Q: What does r2SCAN+rVV10 give for TlAl$_3$As$_4$ (Pmn2$_1$)?
A: The formation energy is -0.42 eV/atom.

Task: estimate the r2SCAN meta-GGA result for Sr4Ti4O11 (P4/mmm).
Answer: formation energy -3.34 eV/atom

Task: estimate the r2SCAN+rVV10 result for Rb2BaSnTe4 (P212121).
Answer: formation energy -1.13 eV/atom

Task: estimate the r2SCAN+U result for Cu$_2$ZnPtO$_4$ (Cmmm).
Answer: formation energy -0.96 eV/atom

Task: estimate the r2SCAN meta-GGA result for Cu$_5$Si$_3$ (Pbam).
Answer: formation energy 0.09 eV/atom

Task: estimate the HSE06 hybrid DFT result for MoB$_2$O$_6$ (C2).
Answer: formation energy -2.17 eV/atom

Q: What does r2SCAN meta-GGA give for BiTa$_3$S$_6$ (P6$_3$/mcm)?
A: The formation energy is -1.01 eV/atom.

Task: estimate the r2SCAN meta-GGA result for RbMgH$_3$ (P6$_3$/mmc).
Answer: formation energy -0.31 eV/atom

Task: estimate the GGA-PBEsol result for Hf$_{12}$Ti$_8$Be$_2$Ga$_5$Sb$_9$ (P-62m).
Answer: formation energy -0.59 eV/atom

Q: What does HSEsol give for AgSi$_2$As$_3$ (Cmc2$_1$)?
A: The formation energy is -0.05 eV/atom.

Task: estimate the vdW-DF3-opt2 result for Li$_6$GeSbS$_2$ (I4/mmm).
Answer: formation energy -0.92 eV/atom

Q: What does optB86b-vdW give for ordered ZnGa$_{0.5}$Al$_{1.5}$ (P-3m1)?
A: The formation energy is 0.03 eV/atom.